When tetragonal AlBe2AgTe4 (space group I-4) is calculated with r²SCAN+rVV10, the atomic volume is 26.0 Å³/atom.
We ran the free ion's multiplets on trigonal CuTbTe2 (space group P3m1) and found that its 300 K effective moment of the f-block ion in the free-ion limit is 9.7 Bohr magnetons.
We ran r²SCAN on orthorhombic Al3Ru6Fe2Li(121) (space group Immm) and found that its E_vac − EF is 4.15 eV.
When rhombohedral GaMgAsS (space group R3m) is calculated with r²SCAN, the mass per unit volume is 3.64 g/cm^3, the energy relative to competing phases is 94 meV per atom and the cohesive energy (E_coh) is 3.56 eV atom⁻¹.
We ran r²SCAN+U on monoclinic WFe2O5 (space group Cc) and found that its ΔHf is -1.84 eV atom⁻¹.
We ran r²SCAN, harmonic on hR24-WB3 (space group R-3m) and found that its max. phonon freq. (r2SCAN) is 991 1/cm, its r2SCAN minimum phonon frequency ω_min over cell-doubling modes (< 0 if imaginary) is 129 1/cm and its ratio of the upper to the lower edge of the first phononic band gap (r2SCAN, 1 if gapless) is 1.81.
We ran r²SCAN on the (041) surface of Co7Ni8Ga (space group Cmmm) and found that its surface energy per unit area is 2.02 J/m^2.
When tetragonal SnPa2Th2N4Te (space group P4/mmm) is calculated with r²SCAN, the bulk modulus B0 is 97 GPa.